r2SCAN+rVV10 gives the band of the O-H stretch of OH bonded to two Hf (one mode per cell) at the reacting site before the step O-H* + O-HfCl3* → (O)2HfCl2* + HCl (earlier: HfCl4 binds at O-H and loses Cl as HCl; one surface proton had also moved) on HfO2(001) (monoclinic, hydroxylated, 7.6 bridging OH/nm²) (1.1 nm² supercell) (remark: not checked against measurements) an infrared intensity (per cell, field normal to the surface) of 25 km/mol.

HISS gives Ag on Ge's site in rutile GeO2 (space group P42/mnm) (net spin 2 μB at charge -1 and 1 μB at charge -2) (remark: the carrier changes its orbital on the way; such barriers missed their lab check, and real ones can be far lower) a Marcus capture barrier (electron capture at charge -1) of 0.07 eV, a classical capture barrier from the configuration-coordinate curves (hole capture at charge -2) of 1.67 eV and a Marcus capture barrier (hole capture at charge -2) of 1.46 eV.

PBEsol predicts that polar orthorhombic Hf0.5Zr0.5O2 (Pca2₁) with N on 3.12% of anion sites, charge-compensated by vacancies on 1.56% of O sites (uniform cation-plane-crossing switching path through Pbcm (oxygen crosses), (111) film, ε_biax = 0%, one quasirandom Hf16Zr16O61N2 cell) (remark: the same calculation in r2SCAN+rVV10 missed its lab check; real films switch at far lower fields) has an intrinsic coercive field from the path's steepest slope (forward) of 19.1 MV/cm and an intrinsic coercive field from the path's steepest slope (backward) of 18.2 MV/cm.

PBEsol predicts that vacancies created by randomly removing Hf atoms in Hf2Si (space group I4/mcm) (Hf-site fraction 9%, overall site fraction 6.2/100) (remark: not fully relaxed) has a shortest distance from Si to the nearest Si of 2.48 Å, a shortest distance from Si to the nearest Hf of 2.64 Å and a shortest distance from Hf to the nearest Hf of 2.85 Å.

r2SCAN with semicore states predicts that an O atom (bonded to 3 Ga at 1.85 to 1.95 Å) (the 2nd highest in coupling of 4 such) in non-crystalline Ga2O3 (melt-quench model no. 7, without defects) (remark: such values missed their lab check; a learned potential made the glass) has a quadrupole coupling C_Q of ¹⁷O of 5.53 MHz.

r2SCAN ΔSCF on r2SCAN+rVV10 geometries gives a Si atom (bonded to H and 3 N) of intact adsorbed SiH(NMe2)3 on clean C54 TiSi2(001) surface (0.64 nm⁻² coverage) (remark: not checked against measurements; the thin slab distorts; the surface is metastable, as it has a lower form) an initial-state part of the Si 2p3/2 shift (relative to Si bonded to H and 3 N in gaseous SiH(NMe2)3, after adding the adsorbate-free surface's work function) of 1.36 eV.

HSE06 predicts that substitutional antimony on the phosphorus site in ordered In0.5Al0.5P (space group P-4m2) (remark: a charge may not be stable) has a highest stable charge of 1 e and a lowest stable charge of 0.00 e.

r2SCAN with semicore states predicts that a Zn atom (bonded to 4 O at 1.89 to 2.06 Å) in amorphous oxide with a metal composition of In:Ga:Zn = 1:3:6 (melt-quench model no. 5, without defects) (remark: such values missed their lab check; a learned potential made the glass) has a quadrupole coupling C_Q of ⁶⁷Zn of 25.2 MHz.

HSE06 predicts that substitutional nickel on the zirconium site in baddeleyite (ZrO2) (spin state with total moment 2 μB for defect charge -2 and 1 μB for defect charge -3) (remark: the carrier changes its orbital on the way; one vibration describes it poorly; the host also self-traps holes; from an extrapolated curve; such barriers missed their lab check, and real ones can be far lower) has a Marcus capture barrier (hole capture at charge -3) of 2.19 eV.

r2SCAN gives an extra Ga atom in amorphous Ta2N (relaxed from the largest voids, mean over sites) (remark: not checked against measurements; a learned potential made the glass) a solution energy (against bulk Ga) of -0.19 eV.

r2SCAN gives an O atom (bonded to 1 In, 1 Ga and 2 Zn; 3.05 Å from the defect) at an O vacancy holding two H (charge +2; as one H on metal and a hydroxyl; the missing O was bonded to 2 In and 2 Zn; nearest metals In at 1.9 Å, Zn at 2.1 Å, Zn at 2.2 Å, Ga at 3.1 Å and In at 3.2 Å) in amorphous oxide with a metal composition of In:Ga:Zn = 1:1:4 (remark: not checked against measurements; a learned potential made the glass; without the cell's charged background, about 0.2 eV higher per unit of positive charge; with the core hole its sign may differ) an initial-state O 1s binding-energy shift (relative to its element's mean in the defect-free film) of 0.65 eV and an initial-state O 1s binding-energy shift (relative to the same atom without the defect) of 0.22 eV.

r2SCAN gives a Zn atom (bonded to 4 O; 3.18 Å from the defect) at an O vacancy holding one H (charge +1; as H on metal; the missing O was bonded to 2 Ga and 1 Zn; nearest metals Ga at 2.1 Å, Zn at 2.4 Å, Ga at 2.5 Å, Ga at 2.6 Å and Zn at 3.2 Å) in a-GaZnO (Ga:Zn = 2:1) (remark: not checked against measurements; a learned potential made the glass; without the cell's charged background, about 0.2 eV higher per unit of positive charge; with the core hole its sign may differ) an initial-state Zn 1s binding-energy shift (relative to its element's mean in the defect-free film) of -0.50 eV and an initial-state Zn 1s binding-energy shift (relative to the same atom without the defect) of -0.06 eV.

ωB97M-V/SMD//B3LYP-D4 predicts that the third TS of aqueous Si–N bond scission by H3PO4 in Si(NH2)2(OH)-NHSiH3 (a molecular model of silicon nitride) (3 further explicit waters, etchant at 1 mol/L, associative path; at this point: Si-O forms) has a Si-N Wiberg bond order (bond to the leaving group) of 0.68, an intrinsic atomic orbital charge on the central Si of 1.75 e, an intrinsic atomic orbital charge on the leaving N of -1.18 e and a Si-O Wiberg bond order (forming bond) of 0.23.

r2SCAN gives polar o-Hf0.5Zr0.5O2 with 6.25% of the cations replaced by Sn ((001) film, -2% biaxial strain, Hf15Zr15Sn2O64 SQS cell, homogeneous polarization switching with polar and spacer layers interchanged) (remark: not checked against measurements) a switching barrier of 66.1 meV per formula unit, an energy of the reversed state relative to the start, with the dopants left in place of 0.1 meV per formula unit and a spontaneous polarization (half the charge switched along c) of 57.5 μC/cm².

DD-r2SCAN + one-dimensional multiphonon theory with HSE06 coupling predicts that Ga on Zn's site next to a vacancy of In in InGaZnO4 (space group P2/m) (with its cations ordered, on the In site with 6 O neighbours at a mean 2.19 Å, net spin 2 μB at charge +2 and 1 μB at charge +1) (remark: the same atoms are lower as another defect; from an extrapolated curve; such values missed their lab check badly, and real capture can be far faster) has a direct multiphonon capture cross-section at 300 K (hole capture at charge +1) of 4.5e-18 cm².

r2SCAN+rVV10 gives ferroelectric orthorhombic (Pca2_1) Hf0.5Zr0.5O2(111) sandwiched between short-circuited Pt(111) electrodes (6 cation planes thick, ordered alloy, fcc Pt strained to fit the film, abrupt single-domain model, polarization counted from cubic fluorite, with 1 O removed for each outermost cation at its top interface, polarized away from the top interface, planes counted from the interface that the polarization points away from) (remark: not checked against measurements) a mean cation Bader charge in cation plane 1 of 2.32 e, a mean cation Bader charge in cation plane 2 of 2.67 e, a mean cation Bader charge in cation plane 3 of 2.67 e, a mean cation Bader charge in cation plane 4 of 2.67 e, a mean cation Bader charge in cation plane 5 of 2.67 e and a mean cation Bader charge in cation plane 6 of 2.57 e.